DFT results

| Formula | Symmetry | System | Method | Remark | Surface energy [J/m2] |
|---|---|---|---|---|---|
| tetragonal palladium(II) fluoride | - | (100) face, 7.2 Å film | DFT (PBEsol) | - | 0.49 |
| D03 Fe3Ga | Fm-3m | (110) surface, 8.0 Å film | DFT (PBEsol) | - | 2.22 |
| β-PtI2 | P21/c | (010) surface, 12.8 Å film | DFT (r2SCAN) | doubtful: it includes the strain energy of another functional's geometry | 0.46 |
| MnP-type palladium monosilicide | - | (001) face, 12.4 Å film | rev-vdW-DF2 | doubtful: it includes the strain energy of another functional's geometry | 1.83 |
| Zr4CN3 | C2/m, No. 12 | (010) face, 4.9 Å film | DFT (PBE) | doubtful: it includes the strain energy of another functional's geometry | 3.00 |
| AgCoGaO3 | Pmn21, No. 31 | (100) face, 4.0 Å film | r2SCAN+rVV10 | doubtful: it includes the strain energy of another functional's geometry | 0.81 |
| Ge3C | P3m1 | (11-20) surface, 8.9 Å film | PET-MAD-S 1.6 (machine-learned potential) | - | 0.65 |
| HgMg3S3Se | P3m1, No. 156 | (11-20) face, 10.3 Å film | WC | doubtful: it includes the strain energy of another functional's geometry | 0.53 |
| SnGeO4 | P-421m, No. 113 | (100) face, 4.6 Å film | DFT (PBEsol) | - | 0.88 |
| Ti2SiGe | P-6m2, No. 187 | (010) face, 7.0 Å film | DFT (PBE) | doubtful: it includes the strain energy of another functional's geometry | 1.70 |
| TiMoN2 | P-6m2, No. 187 | (11-20) face, 8.5 Å film | DFT (PBEsol) | - | 2.91 |
| bismuth antimonide (BiSb) | R3m, No. 160 | (11-20) face, 6.7 Å film | PBEsol+D3(BJ) | - | 0.88 |
| high-temperature clinoenstatite (magnesium metasilicate) | - | (001) face, 7.4 Å film | SevenNet-0 (machine-learned potential) | - | 1.41 |
| FeSi-type RuSi | P213 | (001) surface, 21.3 Å film | DFT (PBE) | - | 2.10 |
| hexagonal close-packed rhodium | - | (0001) face, 11.0 Å film | DFT (PBE) | - | 1.94 |
| WTiO4 | I-4m2, No. 119 | (100) face, 5.8 Å film | WC | doubtful: it includes the strain energy of another functional's geometry | 1.59 |
| D022 tantalum trialuminide | - | (100) face, 3.8 Å film | RPBE | doubtful: it includes the strain energy of another functional's geometry | 2.00 |
| ZrCuSn2 | P4/nmm, No. 129 | (100) face, 6.2 Å film | vdW-DF-C09 | doubtful: it includes the strain energy of another functional's geometry | 1.63 |
| CuPt-ordered Ga2AsSb | R3m | (11-20) surface, 8.3 Å film | DFT (r2SCAN) | doubtful: it includes the strain energy of another functional's geometry | 0.56 |
| HfPdSi | Pnma | (001) surface, 11.3 Å film | DFT (r2SCAN) | doubtful: it includes the strain energy of another functional's geometry | 2.54 |
| PdNiSi2 | P21/m, No. 11 | (001) face, 17.5 Å film | DFT (PBEsol) | - | 1.92 |
| MgTe | F-43m | (110) surface, 11.5 Å film | DFT (PBE) | - | 0.32 |
| HgZnS2 | P63mc, No. 186 | (10-10) face, 6.8 Å film | r2SCAN+SOC | doubtful: it includes the strain energy of another functional's geometry | 0.34 |
| CdHgZnTe3 | Imm2 | (010) surface, 6.9 Å film | PET-MAD-S 1.6 (machine-learned potential) | - | 0.30 |
| YScInN3 | P3m1, No. 156 | (11-20) face, 5.0 Å film | PET-OMAD-S (machine-learned potential) | - | 2.28 |
| CoCu3 | P4/mmm, No. 123 | (110) face, 7.0 Å film | MEAM (force field) | - | 1.52 |
| AgCoAl | I4mm | (100) surface, 4.3 Å film | DFT (PBEsol) | - | 2.03 |
| Cd2SeTe | P3m1, No. 156 | (11-20) face, 4.4 Å film | PET-OMAD-S+D3(BJ) (machine-learned potential) | - | 0.43 |
| HfZrSe4 | R-3m, No. 166 | (11-20) face, 4.9 Å film | DFT (PBEsol) | - | 0.03 |
| In2AlP3 | P3m1 | (11-20) surface, 8.2 Å film | PBEsol+D3 | doubtful: it includes the strain energy of another functional's geometry | 0.88 |
| SrGaAl | P-6m2, No. 187 | (11-20) face, 6.6 Å film | DFT (PBEsol) | - | 1.04 |
| SnGe4Se2Te3 | Cm, No. 8 | (010) face, 6.2 Å film | rSCAN | doubtful: it includes the strain energy of another functional's geometry | 0.31 |